Calculated properties

## tetragonal CuSnOS [P4/nmm]
r2SCAN+rVV10 results
states at Fermi level with spin-orbit coupling: 0.35 per eV per atom

## LaPdSn4 [Cmcm]
r2SCAN meta-GGA results
states at Fermi level with spin-orbit coupling: 0.47 per eV per atom

## monoclinic Rh2Pd4Pt5 [C2/m]
r2SCAN meta-GGA results
states at Fermi level with spin-orbit coupling: 1.22 per eV per atom

## monoclinic CoIrS4 [P21/c]
r2SCAN meta-GGA results
states at Fermi level with spin-orbit coupling: 0.11 per eV per atom
cohesive energy with spin-orbit coupling: 4.26 eV/atom

## orthorhombic ScPd8Sb2 [Immm]
r2SCAN meta-GGA results
states at Fermi level with spin-orbit coupling: 0.33 per eV per atom

## hexagonal BaPtZn [P63/mmc]
r2SCAN meta-GGA results
states at Fermi level with spin-orbit coupling: 0.39 per eV per atom

## tetragonal Eu2CuTe4 [P-4m2]
r2SCAN+rVV10 results
states at Fermi level with spin-orbit coupling: 0.80 per eV per atom

## monoclinic Sn5Se5S [C2/m]
r2SCAN+rVV10 results
states at Fermi level with spin-orbit coupling: 0.38 per eV per atom